First-principles data

Calculations on PbLaOSe2 in P4/nmm with a learned potential, which relaxed it where DFT didn't yield a MLFF-relaxed volume of 24.42 A^3/atom, a formation energy after relaxation with a machine-learned potential only of -1.823 eV atom⁻¹ and a MLIP E_hull (MLIP-relaxed structure) of 124 meV atom⁻¹. With DFT-r2SCAN, we obtain for BaSrCu4 in P6/mmm a total magnetic moment per atom of 0.0 μB per atom. Calculations on BIr3Zr5 in P63/mcm (no spin) with DFT-r2SCAN yield a density ρ of 10.87 g/cm^3, an E_coh of 6.97 eV atom⁻¹ and a density of states at the Fermi level of 1.007 per eV per atom. With r²SCAN+rVV10, we obtain for CdCl6Hg2 in P-31m a total magnetic moment per atom of 0.0 μB per atom.